Calculated properties

Ag₄CuSe₈Te₃ (C2/m) by r²SCAN => Ag 4d orbital occupancy per atom 9.8, normalized first moment of the occupied Ag 4d projected density of states about EF -4.15 eV, Cu 3d orbital occupancy per atom 9.6, normalized first moment of the occupied Cu 3d projected density of states about EF -2.74 eV, Te 5s orbital occupancy per atom 2.0, normalized first moment of the occupied Te 5s projected density of states about EF -11.65 eV
AgNi₂Sc₆ (Immm) by r²SCAN => Sc 3d orbital occupancy per atom 1.9, normalized first moment of the occupied Sc 3d projected density of states about EF -1.32 eV, Ni 3d orbital occupancy per atom 8.9, normalized first moment of the occupied Ni 3d projected density of states about EF -2.29 eV, Ag 4d orbital occupancy per atom 9.7, normalized first moment of the occupied Ag 4d projected density of states about EF -5.24 eV
CuO₈Re₂ (P1̄) by r2SCAN+U+rVV10 => Cu 3d orbital occupancy per atom 9.1, Cu 3d-band center vs. VBM (occupied states) -3.11 eV, Re 5d orbital occupancy per atom 3.9, Re 5d-band center vs. VBM (occupied states) -4.60 eV, O 2p orbital occupancy per atom 4.7, O 2p-band center vs. VBM (occupied states) -2.52 eV
CInV₂ (R3̄m) by r²SCAN => C 2p orbital occupancy per atom 3.3, normalized first moment of the occupied C 2p projected density of states about EF -4.61 eV